Q: What does r2SCAN meta-GGA give for trigonal TiMnCrO₆ (P312) (remark: not the ground state)?
A: The electronic density of states near the Fermi level (within about 0.4 eV) is 0.294 states/eV per atom, the spin polarization around the Fermi energy is 99.99 %, the maximum atom-resolved spin moment is 2.783 μ_B and the alloy formation enthalpy from the P3̄1m parent compounds TiMn₂O₆ and TiCr₂O₆ is 16.48 meV atom⁻¹.